{"compound": "Sr₆MnIn(BO₃)₆", "space_group": "P-1", "method": "r2SCAN+U", "remark": "without LO-TO splitting", "highest Γ-point phonon frequency [cm^-1]": 1317}
{"compound": "MgSeO₃·2H₂O", "space_group": "P2₁/c", "method": "hybrid DFT (HSE06)", "ε∞": 2.62, "index of refraction (n)": 1.62, "refractive index anisotropy (Δn)": 0.061, "reflectivity below the band gap": 0.056, "optical polarizability [Å³ per formula unit]": 8.91}
{"compound": "CoCO3", "space_group": "R-3c", "method": "r2SCAN+U and HSE06", "highest LO frequency of the IR-active modes [cm^-1]": 1574}
{"compound": "Sr₂GeO₄", "space_group": "P2₁/c", "method": "DFT (r2SCAN)", "vibrational free energy at 50 K [meV atom⁻¹]": 58, "vibrational free energy at 100 K [meV atom⁻¹]": 56, "vibrational free energy at 200 K [meV atom⁻¹]": 43, "vibrational free energy at 298 K [meV atom⁻¹]": 22, "vibrational free energy at 600 K [meV atom⁻¹]": -80, "vibrational free energy at 1000 K [meV atom⁻¹]": -271}